Crystal, Symmetry, System, Functional, Calculated E_g^dir [eV]
InN2Sc, No. 166, -0.5% (0001) biaxial strain, DFT-PBEsol, 1.347